Sc5Ag4Al (space group P4/mmm)
functional: PBEsol
remark: without LO-TO splitting
ω_max(Γ): 272 cm^-1

CsNaPtAs2 (space group C2/c), neutral Na vacancy, 30-atom cell, from the pure elements
functional: PET-OMat-S (machine-learned potential)
energy of formation: 0.93 eV

Ga₅PAs₄ (100) (space group Imm2), 4.0 Å film
functional: HSE06@PBE
ionisation energy: 5.72 eV

Sc4HfPd5 (space group P4/mmm), (110) surface, 9.2 Å film
functional: PBEsol
remark: doubtful
electronic DOS in a window of about ±0.2 eV centered on the Fermi energy: 0.749 states/eV per atom

LiBa₂AlS₄ (space group P2₁/m)
functional: HSE06
shortest interatomic contact: 2.241 angstrom

H₂MnAsO₅ (space group C2/c)
functional: PBEsol+SOC
remark: not the ground state
highest spin magnetic moment among all atomic sites: 3.610 μB
magnitude of the largest atomic orbital magnetic moment: 0.012 μB

CdHgTe2 (space group P3m1), Sb substituting for Hg, 1 in 9
functional: r2SCAN+D3(BJ)-ATM
remark: doubtful
energy of substitution: 1.71 eV

Ca₃Zn₂Ga₉ (space group C2/m), Ta_Ca (12-fold site), 1 in 6
functional: SG4
electronic DOS in a window of about ±0.4 eV centered on the Fermi energy: 0.328 states/eV per atom

double perovskite Sr₂ScNbO₆ (010) (space group P2₁/c), 11.4 Å film
functional: HSE06
surface energy γ: 1.21 J/m^2

Mg₄SnSiO₈ (space group P3m1), neutral V_Mg (site 2 of 2), 42-atom cell
functional: AM05
total magnetization of the cell: 2 μB
highest spin magnetic moment among all atomic sites: 0.381 μB

Nb₃Al₂C (space group P4₁32), Ga_Al, 1 in 8
functional: PET-OMAD-S (machine-learned potential)
energy of substitution: 0.00 eV

BiIn3Se6 (space group P21/m), Pb substituting for Bi, 1 in 4
functional: optB88-vdW
calculated largest spacing between adjacent energy levels near the Fermi level: 0.919 eV
calculated highest occupied to lowest unoccupied eigenvalue gap: 0.000 eV

MgScCu₂ (space group Fm3̄m), Cd_Mg, 1 in 8
functional: r²SCAN
electronic DOS in a window of about ±0.4 eV centered on the Fermi energy: 0.586 states/eV per atom

Hf₃Ti₃Ge₂Si (101̄0) (space group P6̄2m), 18.1 Å film
functional: optB88-vdW
electronic DOS in a window of about ±0.2 eV centered on the Fermi energy: 0.767 states/eV per atom

Ti₂Sn (001) (space group Pnma), 17.1 Å film
functional: SG4
remark: doubtful: it includes the strain energy of another functional's geometry
surface energy γ: 2.01 J/m^2

layered hexagonal MgMoN₂, Er_Mo, 1 in 8
functional: r²SCAN
remark: doubtful
total magnetization of the cell: 3.597 μB
highest spin magnetic moment among all atomic sites: 3.157 μB